Computed values

Formula, Case, Theory, Remark, "E_slab+ads − E_slab − E_ads,free [eV]"
adsorbed NO on amorphous SiO2 at an OH coverage of 4.1 groups per nm², "coverage 0.69 × 10¹⁴ cm⁻², molecular state", ωB97M-V//r2SCAN+rVV10, "the same calculation in r2SCAN+rVV10 missed its lab check; one small patch, and a learned potential made the glass; the surface is metastable, as it has a lower form", -0.26
"HNMe2 adsorbed on fluorinated α-Al2O3(0001), with 15.3 bridging F per nm²", "coverage 0.73 × 10¹⁴ cm⁻², molecular state", RPA@PBEsol//r2SCAN+rVV10, not checked against measurements, -0.16
AsH3 adsorbed on F-terminated Si(100)-(2×1) with one F per dimer atom, "coverage 0.85 × 10¹⁴ cm⁻², molecular state", r2SCAN+rVV10, not checked against measurements, -0.28
SiH2(NHtBu)2 adsorbed on bare monoclinic HfO2(-111), "coverage 0.76 × 10¹⁴ cm⁻², molecular state", ωB97M-V//r2SCAN+rVV10, "not checked against measurements; at best metastable, as a reacted form is lower in r2SCAN+rVV10", -2.60